Computed values

According to PET-OMat-S (machine-learned potential), the (11-20) surface of La2Rh [R-3m] (6.4 Å film) has a specific surface energy of 0.79 J/m².
According to SevenNet-l3i5 (machine-learned potential), a (100)-oriented surface of layered perovskite distrontium ruthenate [#139] (5.7 Å film) has a specific surface energy of 0.93 J/m².
At the r2SCAN+D3(BJ) level, the (100) surface of Nb2In5 [P4/mbm] (5.0 Å film) shows a specific surface energy of 1.40 J/m².
According to MS-B86bl, a (001)-oriented surface of Ti2NbSn [#63] (4.7 Å film) (remark: doubtful: it includes the strain energy of another functional's geometry) has a specific surface energy of 1.73 J/m².
According to HISS, a (110)-oriented surface of HfSeTe [#216] (11.0 Å film) (remark: doubtful: it includes the strain energy of another functional's geometry) has a specific surface energy of 0.43 J/m².
At the MS-B86bl level, a (010)-oriented surface of Pd2In [#62] (6.3 Å film) (remark: doubtful: it includes the strain energy of another functional's geometry) shows a specific surface energy of 1.27 J/m².
According to HSE06, a (10-10)-oriented surface of WNi2 [#191] (10.5 Å film) (remark: doubtful: it includes the strain energy of another functional's geometry) has a specific surface energy of 2.76 J/m².
At the LDA level, a (100)-oriented surface of NiHfAs2 [#129] (7.6 Å film) shows a specific surface energy of 1.57 J/m².
According to PBEsol, the (100) surface of Na2CdSnS4 [I-4] (16.1 Å film) has a specific surface energy of 0.36 J/m².
At the PBEsol level, a (001)-oriented surface of CrAu8Ag2 [#2] (7.6 Å film) (remark: not the ground state) shows a specific surface energy of 1.29 J/m².
According to SG4, a (001)-oriented surface of CuSn2 [#62] (11.7 Å film) (remark: doubtful: it includes the strain energy of another functional's geometry) has a specific surface energy of 0.61 J/m².
According to CHGNet 0.3.0 (machine-learned potential), a (11-20)-oriented surface of AgRu [#166] (9.5 Å film) has a specific surface energy of 0.94 J/m².
At the PBEsol level, the (10-10) surface of Nb2NiAl3 [P63/mmc] (8.9 Å film) shows a specific surface energy of 2.30 J/m².
According to LDA, the (0001) surface of CrRh2 [P63/mmc] (6.4 Å film) (remark: doubtful: it includes the strain energy of another functional's geometry) has a specific surface energy of 1.84 J/m².
At the r2SCAN+D3(BJ)-ATM level, the (100) surface of KRh2P2 [I4/mmm] (7.8 Å film) shows a specific surface energy of 1.30 J/m².
At the rev-vdW-DF2 level, a (110)-oriented surface of MgPb4Se5 [#12] (12.0 Å film) (remark: doubtful: it includes the strain energy of another functional's geometry) shows a specific surface energy of 0.55 J/m².
At the LDA level, a (001)-oriented surface of vanadium (V) [#223] (11.2 Å film) (remark: doubtful: it includes the strain energy of another functional's geometry) shows a specific surface energy of 2.93 J/m². Experimentally, V (bcc, Im-3m) has a mean surface energy of 2.5 J/m².
At the r²SCAN level, a (10-10)-oriented surface of Zr6SiSb2 [#189] (19.5 Å film) shows a specific surface energy of 1.53 J/m².
According to PET-OMAD-S (machine-learned potential), a (11-20)-oriented surface of PtPd [#187] (12.2 Å film) has a specific surface energy of 1.93 J/m².
At the r²SCAN level, a (11-20)-oriented surface of ordered Mg0.25Cd0.75Se0.75Te0.25 [#156] (10.9 Å film) shows a specific surface energy of 0.31 J/m².
According to r²SCAN, a (11-20)-oriented surface of Sc4Pd2NiZn [#166] (9.2 Å film) has a specific surface energy of 1.31 J/m².
According to PBEsol, the (010) surface of Nb2WRuO8 [Cmmm] (3.4 Å film) has a specific surface energy of 1.20 J/m².
According to MACE-MPA-0 (machine-learned potential), a (010)-oriented surface of Mg2La3Au3Sn [#38] (13.1 Å film) has a specific surface energy of 0.93 J/m².
At the PBEsol level, a (110)-oriented surface of fluorite-type radium fluoride (6.7 Å film) shows a specific surface energy of 0.42 J/m².